{"compound": "Mg5S4Se", "space_group": "Cm", "method": "r²SCAN", "remark": "doubtful", "hole mass (harmonic mean over directions) [m_e]": 0.987}